Simulation summary

crystal & symmetry & case & method & remark & result & experiment \\
\hline
CaMgZn4As4 & P2/m & -3.6% biaxial strain in the (001) plane, other dimensions held & hybrid DFT (HSE06) & - & calculated direct band gap 1.203 eV & - \\
InLiSn & P6$_{3}$/mmc, #194 & - & PET-OMAD-S (machine-learned potential) & without LO-TO splitting & highest Γ-point phonon frequency 273 1/cm & - \\
Co$_{5}$Rh & Pmm2, #25 & at the lattice parameters of Ru$_{5}$Rh & DFT (r2SCAN) & - & near-Fermi-level density of states (DOS, window half-width ≈ 0.4 eV) 0.882 states/eV per atom; degree of spin polarisation around E$_{F}$ -65.11 %; largest local spin magnetic moment μ$_{spin}$ 2.191 μ_B & - \\
Al$_{2}$GaInO$_{6}$ & Cm, #8 & ε$_{biax}$ = +1.5% in the (010) plane & DFT (PBE) & - & hole eff. mass (directional harmonic avg.) 3.491 m_e & - \\
In$_{3}$LuMgTl$_{3}$ & P$\bar{4}$m2, #115 & - & DFT (PBEsol) & - & near-Fermi-level density of states (DOS, window half-width ≈ 0.2 eV) 0.509 states/eV per atom & - \\
PtPdSi2 & Pmn21 & - & RPBE & - & near-Fermi-level density of states (DOS, window half-width ≈ 0.2 eV) 0.230 states/eV per atom & - \\
Br$_{5}$LiNa$_{4}$ & I4/mmm, #139 & +1% [001] uniaxial strain, lateral dimensions fixed & DFT (PBE) & without LO-TO splitting & highest Γ-point phonon frequency 219 1/cm & - \\
2H-GeSi & - & - & GFN1-xTB (tight binding) & - & volume per atom 23.2 Å^3/atom & - \\
YNbO4 & Cmmm & - & DFT (r2SCAN) & - & calculated E$_{g}$ 2.76 eV & YNbO4 (C2/c): band gap = 4.1 eV \\
Cu$_{3}$Ir & Pmm2, #25 & - & BLYP & - & formation energy from the elements 0.07 eV/atom & - \\
Ge$_{3}$Si$_{7}$ & Imm2, #44 & ε$_{biax}$ = +3% in the (001) plane & PET-OMAD-S (machine-learned potential) & - & strain-induced change in total energy 14.27 meV per atom; average of the two in-plane principal stresses (tension taken as positive) 3.530 GPa & - \\
Cd$_{4}$S$_{2}$SeTe & Pm, #6 & at p = 0.5 GPa & DFT (PBE) & - & calculated direct band gap 0.336 eV & - \\
beta-pyrochlore CsO$_{6}$W$_{2}$ & - & ε$_{biax}$ = +3% in the (001) plane & DFT (PBE) & - & volume per atom 16.4 Å^3/atom & - \\
CuNi$_{2}$Sn & F$\bar{4}$3m, #216 & at p = 1.5 GPa & DFT (PBEsol) & - & near-Fermi-level density of states (DOS, window half-width ≈ 0.2 eV) 0.540 states/eV per atom; Fermi velocity averaged over the Fermi surface 6.300 10⁵ m/s & - \\
CoFe$_{7}$ & Immm, #71 & ε$_{biax}$ = +1% in the (001) plane & MACE-MPA-0 (machine-learned potential) & - & volume per atom 12.0 Å^3/atom & - \\
CSi$_{2}$ & P3m1, #156 & at p = 4 GPa & DFT (PBEsol) & - & lattice parameter a 3.024 Å; c-axis lattice parameter 18.56 Å; volumetric mass density 3.080 g/cm^3; mean nearest-neighbor separation 1.970 Å; smallest first-neighbour distance of silicon 1.858 Å; maximum distance from Si to its first-shell neighbors 2.520 Å & - \\